First-principles data

At the LDA level, Y$_4$AsP$_2$Te [Cmmm] (at the lattice parameters of Sc$_4$AsP$_2$Te) shows a mean density of states in a window of roughly ±0.2 eV centred on E$_F$ of 0.190 states/eV per atom.